formula; symmetry; theory; remark; result
Am2Ta2O7; Fd-3m; DFT-HSE06; -; calculated band gap 0.0 eV
SrRhGa; Pnma; DFT-r2SCAN; -; "states at the Fermi level per eV per atom of its element (Sr 4d) 0.31; states at the Fermi level per eV per atom of its element (Rh 4d) 0.38; states at the Fermi level per eV per atom of its element (Ga 4s) 0.047; states at the Fermi level per eV per atom of its element (Ga 4p) 0.41"
Li3Sb11S18; P1; r²SCAN+rVV10; -; "nearest neighbours (Li–S) 2.43 Å; nearest neighbours (Sb–S) 2.43 Å"
La4Ir3; I-43d; DFT-r2SCAN; metallic, and in good metals electrons carry most of the heat; "bulk over shear modulus 3.73; longitudinal sound speed 3.09 km/s; transverse sound speed 1.37 km/s; mean sound speed 1.55 km/s; Debye temperature 156 K; minimum lattice thermal conductivity 0.37 W/(m K)"
C2H11N9O8; Cc; r²SCAN+rVV10; -; "nearest neighbours (H–N) 1.01 Å; nearest neighbours (O–N) 1.22 Å; nearest neighbours (C–N) 1.31 Å"
AgCuZrTe3; C2/m; r²SCAN+rVV10; -; "elastic constant (C11) 94.2 GPa; elastic constant (C12) 26.8 GPa; elastic constant (C13) 25.9 GPa; elastic constant (C22) 83.2 GPa; elastic constant (C23) 26.3 GPa; elastic constant (C33) 63.0 GPa"
CuCoV4O12; P1; r²SCAN+U; -; "electrons per atom (filled shells, O 2p) 4.8; band centre from the valence band top (filled shells, O 2p) -3.15 eV"
Ga2I3; P21/c; r²SCAN+rVV10; -; "bulk over shear modulus 1.81; longitudinal sound speed 2.15 km/s; transverse sound speed 1.21 km/s; mean sound speed 1.35 km/s; Debye temperature 121 K; minimum lattice thermal conductivity 0.23 W/(m K)"
NbRh6Ga5; Immm; DFT-r2SCAN; -; mean interband ε2 from 800 to 2500 nm 27
KVCl4; I41/amd; r²SCAN+U+rVV10; -; volume 32 Å³ per atom
HfNbAl2; P4/mmm; DFT-r2SCAN; -; "plasma frequency 5.69 eV; rms Fermi velocity 6.74 ×10⁵ m/s; resistivity times mean free path 10.7 ×10⁻¹⁶ Ω m²; lowest plasma frequency 5.64 eV; highest plasma frequency 5.77 eV; resistivity times mean free path along best axis 9.70 ×10⁻¹⁶ Ω m²"
BaMg2Al2; I4/mmm; DFT-r2SCAN; -; "width of hyperbolic range 0.00 eV; mean interband ε2 from 800 to 2500 nm 20"
Sc12MgAl3; P4/mmm; DFT-r2SCAN; -; volume 22 Å³ per atom
Y4As3Te; Pmmm; r²SCAN+rVV10; -; resistivity times mean free path along worst axis 31.8 ×10⁻¹⁶ Ω m²
La3Y2Sc; Cmmm; DFT-r2SCAN; -; states at the Fermi level 1.30 per eV per atom
Ti8FeAg3; P4/mmm; DFT-r2SCAN; -; "absorption of a small sphere in water (400 to 700 nm) 13 μm²/μm³; absorption of a small sphere in water (700 to 1350 nm) 3.7 μm²/μm³"
NiScInTe3; Cmcm; r²SCAN+rVV10; -; "mean Bader charge (Ni) 0.02 e; mean Bader charge (Sc) 1.62 e; mean Bader charge (In) 0.67 e; mean Bader charge (Te) -0.77 e"
Rb2AgSc3F12; R-3m; DFT-HSE06; -; "calculated least direct gap 5.61 eV; calculated band gap with spin-orbit coupling 5.38 eV; calculated least direct gap with spin-orbit coupling 5.46 eV"
Sc3IrC4; C2/m; DFT-r2SCAN; -; "absorption of a small sphere in water (400 to 700 nm) 12 μm²/μm³; absorption of a small sphere in water (700 to 1350 nm) 5.3 μm²/μm³"
ScHf3Rh12; P4/mmm; DFT-r2SCAN; -; "nearest neighbours (Hf–Rh) 2.76 Å; nearest neighbours (Rh–Rh) 2.76 Å; nearest neighbours (Sc–Rh) 2.76 Å"
Au2PdAl; P4/mmm; DFT-r2SCAN; -; "field gradient Vzz (Pd) -5.84 ×10²¹ V/m²; field gradient's asymmetry (Pd) 0.00; quadrupole coupling size (Pd) 93.2 MHz; highest NQR line (Pd) 28.0 MHz; field gradient Vzz (Al) 0.44 ×10²¹ V/m²; field gradient's asymmetry (Al) 0.00"
Y4AuC2S; P-6m2; DFT-r2SCAN; -; "shear modulus 53.9 GPa; Young's modulus 138 GPa; Poisson ratio 0.28; density 6.37 g/cm³; hydrostatic bulk modulus 102 GPa; universal anisotropy index 0.08"
Ni4RhPt5; P4/mmm; DFT-r2SCAN; metallic, and in good metals electrons carry most of the heat; "bulk over shear modulus 2.26; longitudinal sound speed 4.84 km/s; transverse sound speed 2.55 km/s; mean sound speed 2.86 km/s; Debye temperature 358 K; minimum lattice thermal conductivity 0.98 W/(m K)"
RbTlAl2Br8; R-3; r²SCAN+rVV10; -; "energy above hull 8 meV/atom; cohesive energy 3.27 eV/atom; density 4.00 g/cm³; formation energy with spin-orbit coupling -1.371 eV/atom"
Ni5Zn2Si; I4/mmm; DFT-r2SCAN; -; "width of hyperbolic range 0.00 eV; mean interband ε2 from 800 to 2500 nm 38"
CsRb2PaO4; C2/m; DFT-r2SCAN; -; "electron density of states mass 1.6 m_e; effective density of conduction states at 300 K 5.2e+19 per cm³; distance to the next conduction band 0.12 eV; hole mass 4.1 m_e; hole density of states mass 5.7 m_e; effective density of valence states at 300 K 3.4e+20 per cm³"
ZrTaW4; F-43m; DFT-r2SCAN; -; "absorption of a small sphere in water (400 to 700 nm) 8.0 μm²/μm³; absorption of a small sphere in water (700 to 1350 nm) 3.3 μm²/μm³"
tribromoborane (BBr3); P63/m; r²SCAN+rVV10; -; "field gradient Vzz (B) 2.24 ×10²¹ V/m²; field gradient's asymmetry (B) 0.00; quadrupole coupling size (B) 2.20 MHz; highest NQR line (B) 1.10 MHz; field gradient Vzz (Br) 46.3 ×10²¹ V/m²; field gradient's asymmetry (Br) 0.50"
MnWO3F2; Cmcm; DFT-HSE06; -; calculated band gap 3.7 eV
SrAgSi; I-4m2; DFT-r2SCAN; -; states at the Fermi level 0.74 per eV per atom
Sr3Pd4Zn4; I-43m; DFT-r2SCAN; -; calculated band gap 0.0 eV
BaMgO2; Cmcm; r²SCAN shifted to the HSE06 gap; -; "refractive index at 589 nm (along a) 1.88; refractive index at 589 nm (along b) 1.89; refractive index at 589 nm (along c) 1.87"